Computed values

formula, system, method, remark, result
free pair of neutral calcium and molybdenum atoms, "lowest state identified, spin-unrestricted SCF", scalar-relativistic PBE0, unlike r2SCAN's, 2M_S at R = 1.3 Å 2; 2M_S at R = 1.4 Å 2; 2M_S at R = 1.5 Å 2; 2M_S at R = 1.6 Å 2; 2M_S at R = 1.8 Å 2
free pair of neutral magnesium and cesium atoms, "lowest state identified, spin-unrestricted SCF", scalar-relativistic r2SCAN, -, 2M_S at R = 0.2 Å 1; 2M_S at R = 0.25 Å 1; 2M_S at R = 0.3 Å 1; 2M_S at R = 0.35 Å 1; 2M_S at R = 0.4 Å 1; 2M_S at R = 0.45 Å 3
free pair of neutral boron and iron atoms, "lowest state identified, spin-unrestricted SCF", scalar-relativistic r2SCAN, -, 2M_S at R = 1.4 Å 3
free pair of neutral gold and mercury atoms, "lowest state identified, spin-unrestricted SCF", scalar-relativistic LDA, unlike r2SCAN's, 2M_S at R = 0.45 Å 3